Calculated properties

formula & functional & remark & valence band discontinuity ΔE$_v$ (positive if higher in the bottom layer) [eV] \\
\hline
GaSe/Mo$_x$W$_{1-x}$S$_2$ (x = 0.25) bilayer & r2SCAN+rVV10 with HSE06 band edges & this method failed a lab check: barrier for holes & 0.370 \\
WTeSe/PtS$_2$ bilayer & r2SCAN+rVV10 with HSE06 band edges & this method failed a lab check: barrier for holes & -1.464 \\